At the r2SCAN level, orthorhombic Pt2NiFe3Cr2 (Fmmm) shows a net magnetization of 0.23 μB per atom. According to r2SCAN, Ga2B3P5O20 (C2) has an enthalpy of formation of -2.40 eV atom⁻¹. At the r2SCAN level, tetragonal BiRbF4 (I4_1/amd) shows an average volume per atom of 17.3 Å^3/atom. According to r2SCAN+U, FeMo2O4 (I41/amd) has an enthalpy of formation of -1.80 eV atom⁻¹.